Simulation summary

When B₂CLa in #166 is calculated with HISS, the density of states within about 0.4 eV of the Fermi level is 0.210 states/eV per atom.
When Al₁₀HfNi₂Sc in #139 is calculated with PBEsol, the energy of formation is -0.46 eV/atom.
When Ni2TeSe3 in C2/m is calculated with MS0, the density of states within about 0.4 eV of the Fermi level is 0.450 states/eV per atom.
When a neutral Ti antisite on the Ge site in GeO₄Ti in #65 (24-atom host supercell, chemical potentials taken from the elemental phases) is calculated with HSE06 (remark: doubtful: it includes the strain energy of another functional's geometry), the defect formation energy is -4.34 eV.
We ran r²SCAN on a neutral Mo-on-Ni antisite in MoNiAu2 in P4mm (32-atom cell) and found that its mean outward shift of the defect site's first shell of neighbours is 0.029 Å and its largest shift of a host atom is 0.095 Å.
We ran PBEsol on Ba3Pt4Sn4 in I-43m and found that its density of states within about 0.4 eV of the Fermi level is 0.617 states/eV per atom, its shear modulus (Hill average) is 12.51 GPa, its Young's modulus (Hill average) is 35.60 GPa, its elastic constant C11 is 114.0 GPa, its elastic constant C12 is 57.69 GPa and its elastic constant C44 is 6.76 GPa.
We ran r²SCAN on the neutral Ca self-interstitial in Ca₃GeIn₃Pd₂ in #157 (27-atom host supercell, chemical potentials taken from the elemental phases) and found that its defect formation energy is 2.92 eV.
When AlGaO₅Si in #36 is calculated with BEEF-vdW (remark: doubtful: it includes the strain energy of another functional's geometry), the energy of formation is -2.47 eV/atom.
We ran HSE06 on a neutral H interstitial in WCr4 in I4/m (25-atom cell) and found that its density of states within about 0.4 eV of the Fermi level is 0.434 states/eV per atom.
We ran AM05 on a Hf atom occupying an Y lattice site in MgSn₉Y₂ in #123 (substitution level 1/4) and found that its density of states within about 0.4 eV of the Fermi level is 0.493 states/eV per atom.
We ran MGGAC on a Se atom occupying a N lattice site (site 3 of 3) in LaMg₂N₄Nb in #31 (substitution level 1/16) and found that its theoretical widest gap near the Fermi level is 1.711 eV and its theoretical gap between filled and empty levels is 0.575 eV.
When a Mo atom occupying a W lattice site (3-fold site) in HfN₂W in #174 (16.7% Mo-doped) is calculated with OFR2, the density of states within about 0.4 eV of the Fermi level is 0.162 states/eV per atom.